formula  method  computed bandgap energy [eV]
matlockite-type SrFCl  WC  5.78